Simulation summary

Calculations on a (100) superlattice of rutile TiO2 and HfO2 (2 and 2 cation planes in turn, stress-free, space group Pc, the ideal rutile cell's axes) with DFT-PBEsol (remark: the same calculation in r2SCAN+rVV10 missed its lab check; the cell is polar, so this may be a frozen ferroelectric's response; undoped rutile TiO2 comes out much too soft) yield a soft-mode frequency along the a axis of 177 cm⁻¹, a soft-mode frequency along the b axis of 180 cm⁻¹, a soft-mode frequency (E ∥ c) of 160 cm⁻¹, a Δε_soft/ε_ion along a of 0.21, a soft-mode fraction of the ionic dielectric constant along b of 0.38 and a Δε_soft/ε_ion along c of 0.12.
With r2SCAN+rVV10, we obtain for Ruddlesden-Popper Sr3Ti2O7 ((001) film at +0.5% biaxial strain, space group I4/mmm, the ideal Ruddlesden-Popper cell's axes a ≤ b) (remark: this method missed its lab check; r2SCAN+rVV10 missed a lab check of how strain shifts anatase's soft mode) a soft-mode frequency along the a axis of 86 cm⁻¹, a soft-mode frequency along the b axis of 86 cm⁻¹, a soft-mode frequency (E ∥ c) of 199 cm⁻¹, a Δε_soft/ε_ion along a of 0.41, a soft-mode fraction of the ionic dielectric constant along b of 0.41 and a Δε_soft/ε_ion along c of 0.30.
With DFT-PBEsol, we obtain for anatase-phase TiO2 in which hafnium replaces 6 of the titanium atoms in 8 formula units (single SQS, zero stress, space group C2/m, ideal anatase axes with a ≤ b) (remark: the same calculation in r2SCAN+rVV10 missed its lab check) a soft-mode frequency along the a axis of 121 cm⁻¹, a soft-mode frequency along the b axis of 239 cm⁻¹, a soft-mode frequency (E ∥ c) of 306 cm⁻¹, a Δε_soft/ε_ion along a of 0.11, a soft-mode fraction of the ionic dielectric constant along b of 0.26 and a Δε_soft/ε_ion along c of 0.27.
Calculations on gallium-doped TiO2 anatase (2 Ga in place of titanium and 1 vacant oxygen site in 8 formula units) (lowest-energy config. found, stress = 0, SG C2/m, ideal anatase axes, a ≤ b) with DFT (LDA) (remark: the same calculation in r2SCAN+rVV10 missed its lab check; the anatase cell is probably only metastable) yield a soft-mode frequency along the a axis of 299 cm⁻¹, a soft-mode frequency along the b axis of 203 cm⁻¹, a soft-mode frequency (E ∥ c) of 321 cm⁻¹, a Δε_soft/ε_ion along a of 0.26, a soft-mode fraction of the ionic dielectric constant along b of 0.10 and a Δε_soft/ε_ion along c of 0.15.
Calculations on perovskite-phase SrTiO3 (stress-free, space group Cc, pseudocubic axes a ≤ b ≤ c) with r2SCAN+rVV10 (remark: this method missed its lab check; functionals disagree on whether it's polar; the soft mode is very sensitive to the pseudopotentials; the cell is polar, so this may be a frozen ferroelectric's response; its symmetry isn't settled; omits the quantum motion that keeps real SrTiO3 non-polar) yield a soft-mode frequency along the a axis of 70 cm⁻¹, a soft-mode frequency along the b axis of 18 cm⁻¹, a soft-mode frequency (E ∥ c) of 18 cm⁻¹, a Δε_soft/ε_ion along a of 0.73, a soft-mode fraction of the ionic dielectric constant along b of 0.42 and a Δε_soft/ε_ion along c of 0.42.
Calculations on a perovskite cell of 8 SrTiO3 units with 3 of its strontium atoms replaced by calcium (one quasi-random atomic arrangement, vanishing stress tensor, symmetry Pm, pseudo-cubic axes a, b, c from shortest to longest) with DFT-PBEsol (remark: the same calculation in r2SCAN+rVV10 missed its lab check; the perovskite cell's tilts and polarity may come from its cation order; the cell is polar, so this may be a frozen ferroelectric's response; omits the quantum motion that keeps real SrTiO3 non-polar) yield a soft-mode frequency along the a axis of 52 cm⁻¹, a soft-mode frequency along the b axis of 81 cm⁻¹, a soft-mode frequency (E ∥ c) of 69 cm⁻¹, a Δε_soft/ε_ion along a of 0.90, a soft-mode fraction of the ionic dielectric constant along b of 0.20 and a Δε_soft/ε_ion along c of 0.12.
With DFT (LDA), we obtain for perovskite-type SrHfO3 with 2 Al on the Hf sublattice and 1 vacancy on the O sublattice per 8 formula units (lowest arrangement found, stress-free, space group Amm2, pseudocubic axes a ≤ b ≤ c) (remark: the same calculation in r2SCAN+rVV10 missed its lab check) a soft-mode frequency along the a axis of 71 cm⁻¹, a soft-mode frequency along the b axis of 71 cm⁻¹, a soft-mode frequency (E ∥ c) of 132 cm⁻¹, a Δε_soft/ε_ion along a of 0.16, a soft-mode fraction of the ionic dielectric constant along b of 0.16 and a Δε_soft/ε_ion along c of 0.21.
With DFT-PBEsol, we obtain for a perovskite cell of 8 SrTiO3 units with 2 of its titanium atoms replaced by zirconium (one SQS realization, cell and ions fully relaxed at 0 GPa, Cc, axes a_pc ≤ b_pc ≤ c_pc) (remark: the same calculation in r2SCAN+rVV10 missed its lab check; the cell is polar, so this may be a frozen ferroelectric's response; omits the quantum motion that keeps real SrTiO3 non-polar) a soft-mode frequency along the a axis of 43 cm⁻¹, a soft-mode frequency along the b axis of 43 cm⁻¹, a soft-mode frequency (E ∥ c) of 132 cm⁻¹, a Δε_soft/ε_ion along a of 0.25, a soft-mode fraction of the ionic dielectric constant along b of 0.25 and a Δε_soft/ε_ion along c of 0.17.